{"formula": "tantalum heminitride (Ta2N)", "sg": "P-3m1", "case": "freestanding NW (wire axis ∥ [2-1-10], D = 1.15 nm), modeled as a periodic Ta16N8 cell of 24 atoms", "xc": "r2SCAN", "remark": "magnetic here, unlike the bulk, perhaps spuriously", "average bond length change upon relaxation from the ideal cut [%]": -1.4, "maximum internuclear distance across the wire [Å]": 10.5}
{"formula": "a shorted capacitor of wurtzite Al0.67Sc0.33N (0001) between Mo(110) electrodes", "case": "8 cation planes thick, ordered alloy with zigzag chains of the rarer cation, bcc Mo strained to fit the film, abrupt single-domain model, with Ta in place of the metal of the electrode's first plane at its top interface, polarized away from the top interface, at the interface that the polarization points toward", "xc": "r²SCAN+rVV10", "remark": "not checked against measurements", "N_contacts/A for Sc(film)–Mo(electrode) [per nm²]": 18.1, "closest Sc(film)···Mo(electrode) contact [Å]": 2.77, "⟨d⟩ of Sc(film)–Mo(electrode) contacts [Å]": 3.48}
{"formula": "Ga vacancy with added 3 H near the interface of SiO2 on the polar faces of GaN", "case": "interface 1 (SiO2 on Ga-polar GaN(0001)), 3.3 Å into the GaN", "xc": "r2SCAN", "remark": "one site in one model; not checked against measurements", "binding energy (positive if bound) relative to 3 separate atoms of interstitial H 4.8 Å into the GaN (Fermi level at mid-gap of GaN) [eV]": 9.48, "binding energy (positive if bound) relative to 3 separate atoms of interstitial H 4.8 Å into the GaN (Fermi level at the CBM of GaN) [eV]": 9.14}
{"formula": "an O vacancy in amorphous In-W oxide (In:W = 5:1)", "case": "mean over 6 sites with 3 In around the O site", "xc": "HSE06", "remark": "a learned potential made the glass; probably too shallow; leaves out levels buried in the valence band", "filled Kohn-Sham defect level relative to the conduction band minimum, charge 0 [eV]": -1.69}